Simulation summary

rev-vdW-DF2 run on isolated Li adatom on an unsupported InSe monolayer finished: thermodynamically stable charge state with the Fermi level at mid-gap = 1 e
r²SCAN+rVV10 run on carbon-doped oxide (SiCOH) with two CH3 for every three Si (amorphous Si27C18O45H54 model), reaction Si-O + H2 → Si-H + H-O of one molecule with one Si-O bond, at one 1.63 Å bond picked for a low product, with the attacked Si bonded to 3 O and 1 C, and the leaving O to 2 Si at an angle of 140° to the bond, at the transition state (remark: the glass is a bond-switching model) finished: Bader atomic charge Q of the attacked silicon centre = 3.07 e, Bader charge on the leaving O atom = -1.55 e, net Bader charge on the reacting molecule's attacking H = -0.60 e, partial charge (Bader) on the transferred H = 0.56 e
ωB97M-V//PBE0-D3(BJ) run on gaseous [RhCl(CO)2]2 finished: ground-state spin multiplicity = 1
r²SCAN+rVV10 run on ZnMe2 adsorbed on bare Cu(111), coverage 1.14 per nm², reacted: split into ZnCH3 (on Cu) and CH3 (on Cu), 1 Zn-C bond opened finished: d_min(Zn_ads-Cu_surf) = 2.46 Å, d_min(C_ads-Cu_surf) = 2.19 Å
r²SCAN+rVV10 run on bare NiAl(110) slab, reaction aniline → NHPh* + H* (by N-H scission), 0.92 nm² periodic slab model (remark: this method missed its lab check on barriers) finished: activation energy E_a referenced to the adsorbed state = 1.08 eV, E_TS relative to the separated reactants = -0.02 eV
HSE06 ΔSCF on r²SCAN geometries run on amorphous In-Ga-Zn-O (In:Ga:Zn = 10:1:1), O atom (of a hydroxyl; neighbours In at 2.19 Å (which has 6 O), In at 2.19 Å (7 O), In at 2.40 Å (6 O); H at 0.971 Å; 0.97 Å from the defect) at interstitial H (charge -1; as a hydroxyl; nearest metals Ga at 2.4 Å, In at 2.4 Å, Zn at 2.6 Å, In at 2.8 Å and In at 3.1 Å) (remark: a learned potential made the glass; metals trap two of the electrons, and in HSE06 such forms are almost never as stable as charge +1; includes a lasting rearrangement of the glass; without the cell's charged background, about 0.2 eV higher per unit of positive charge) finished: ΔE_B(O 1s) with respect to the pristine-film O average = 1.34 eV
PBEsol on rescaled r²SCAN geometries run on cubic HfN (hafnium mononitride) in Fm-3m finished: formation energy = -1.9 eV per atom [lab value: formation enthalpy = -369.3 kJ/mol (298 K)]
HSE06 on r²SCAN+rVV10 geometries run on P21/c HfO2 with 3.12% of the cations replaced by Si, no applied stress, one SQS realization with cell contents Hf31SiO64 (remark: not checked against measurements) finished: calculated bandgap energy (counting any defect levels) = 5.7 eV
PBE0-D3(BJ) run on gas-phase reaction CoCp(CO)(NMe3) → CoCp(CO) + NMe3 (remark: this method missed its lab check; a ground state's spin is unsure) finished: reaction enthalpy for bond cleavage at 298 K = 56.1 kJ mol⁻¹, ΔrS(298 K, 1 bar) = 151 J/(mol K)
DFT (r2SCAN) run on Si dangling bond (backed by two Si and one Ge) with added H near the interface of HfO2/SiO2 on Si0.75Ge0.25(001) strained to Si, 0.5 Å beneath interface 1 in Si0.75Ge0.25, upper (001) Si0.75Ge0.25–SiO2 interface (remark: one site in one model; a lower structure may be missing; the same calculation in HSE06 missed its lab check) finished: binding energy (positive if bound) relative to interstitial H 6.6 Å into the Si0.75Ge0.25 (Fermi level at the VBM of Si0.75Ge0.25) = 2.38 eV, binding energy (positive if bound) relative to interstitial H 6.6 Å into the Si0.75Ge0.25 (Fermi level at mid-gap of Si0.75Ge0.25) = 2.66 eV, binding energy (positive if bound) relative to interstitial H 6.6 Å into the Si0.75Ge0.25 (Fermi level at the CBM of Si0.75Ge0.25) = 2.17 eV
r²SCAN+rVV10 run on MFM capacitor at V = 0 (film: Pca21 Hf0.5Zr0.5O2 (001), both electrodes: W (110)), 8 cation planes thick, ordered alloy, bcc W strained to fit the film, abrupt single-domain model, polarization counted from cubic fluorite, with W in place of all the outermost cations and 1 O added for each outermost cation at its top interface, polarized away from the top interface, at the interface that the polarization points away from (remark: not checked against measurements; the film became distorted at an interface; the film reconstructed here) finished: interface distance d from the film's terminal cations to the electrode's first atomic layer = 2.70 Å, rumpling of the electrode's first atomic plane = 0.46 Å, net Bader charge on the half of the electrode adjacent to the interface = 6.68 e/nm², average Bader charge of the film's outermost O atoms = -1.08 e, maximum height of the film's O atoms above its outermost cation plane = 1.14 Å
HSE06-D3(BJ)//r²SCAN+rVV10 run on amorphous SiO2 with 4.1 OH per nm², inhibitor layer of methoxytrimethylsilane (bound by SiMe3(OMe) + H* → SiC3H9* + CH4O), 1.45 nm² cell (remark: r2SCAN+rVV10 missed its lab check on layers' densities and losses; one patch of a glass that a learned potential made; the slab has a lower form; this layer may not form) finished: ΔE_rxn per added molecule, 0 → 0.7 nm⁻² = -0.60 eV, ΔE_rxn per added molecule, 0.7 → 1.4 nm⁻² = -0.58 eV, ΔE_rxn per added molecule, 1.4 → 2.1 nm⁻² = -0.39 eV, ΔE_rxn per added molecule, 2.1 → 2.8 nm⁻² = -0.21 eV, ΔE_rxn per added molecule, 2.8 → 3.4 nm⁻² = 0.20 eV
r²SCAN+rVV10 with spin–orbit coupling run on substrate-free 1L 2H-MoTe2 with one Li adatom (remark: such values missed their lab check) finished: E(0/+1) - E_VBM = 0.72 eV, E_CBM - E(0/+1) = 0.31 eV, Fermi-level position of the +1/0 charge-state transition, with the vacuum level as zero = -4.22 eV, E(−1/0) - E_VBM = 1.39 eV, E_CBM - E(−1/0) = -0.36 eV, Fermi-level position of the 0/-1 charge-state transition, with the vacuum level as zero = -3.55 eV
r²SCAN+rVV10 run on 3-layer stack of BN in Ab Ca Ab stacking, bottom-up stacking notation, uppercase anions finished: vdW gap d_vdW between layers 1 and 2 from the bottom (atomic plane to atomic plane) = 3.278 Å, vdW gap d_vdW between layers 2 and 3 from the bottom (atomic plane to atomic plane) = 3.278 Å
HSE06 on r²SCAN geometries run on low-density amorphous structure of InGaZnO4 at 5.53 grams per cubic centimetre, In atom (bonded to 5 O; to 6 O without the defect; 2.67 Å from the defect) at an O vacancy (charge +2; the missing O was bonded to 2 In, 1 Ga and 1 Zn; nearest metals Ga at 2.0 Å, Zn at 2.0 Å, In at 2.2 Å, In at 2.7 Å and In at 2.8 Å) (remark: such values missed their lab check, which had only other elements; a learned potential made the glass) finished: ¹¹⁵In quadrupolar coupling constant C_Q = 149 MHz
harmonic transition-state theory on optB88-vdW//rev-vdW-DF2 run on decomposition of surface-bound Al(N(CH3)2)(C5H5) into adsorbed Al(N(CH3)2) and cyclopentadienyl fragments on the (110) face of IrAl terminated by aluminum and iridium (remark: the same calculation in rev-vdW-DF2 missed its lab check on barriers) finished: log10(k_1/s⁻¹), forward step, T = 200 °C = 10.0, log10(k_1/s⁻¹), forward step, T = 300 °C = 10.6, log10(k_1/s⁻¹), forward step, T = 400 °C = 11.1, log10 of the reverse rate constant in s⁻¹ at 300 °C, per site at unit coverages = 9.6